Computed values

Compound & Case & Functional & Remark & Result \\
\hline
a free-standing (112) film of 8 cation layers cut from tetragonal (P42/nmc) HfO2 & indexed on a 3.6 × 3.6 × 5.2 Å cell, with 1 × (3 O replaced by 2 N) on each face per 36 Å² cell & PBEsol on r²SCAN+rVV10 geometries & not checked against measurements; the bare film is only metastable; it may have no barrier to the lower form; only metastable & reaction energy ΔE of the bare slab with NH3, giving off H2O, per 3 O removed and 2 N incorporated (ΔE < 0 favourable) 3.796 eV \\
vacuum-separated Hf0.5Zr0.5O2 (101) slab containing 3 cation planes and constructed from the tetragonal structure (space group P42/nmc) & orientation referred to a 3.6 Å × 3.6 Å × 5.2 Å cell, cation planes alternately Hf and Zr, 4 surface O per 45 Å² on each face replaced with 2 F apiece & HSE06 on r²SCAN+rVV10 geometries & not checked against measurements; the bare film is only metastable; it may have no barrier to the lower form; only metastable & formation energy of the F-substituted slab from the clean slab and HF with loss of H2O, per O replaced by 2 F (negative if favourable) -1.253 eV; ionization energy shift with respect to the bare film (referenced to the bulk band edge, average of both faces) 3.03 eV \\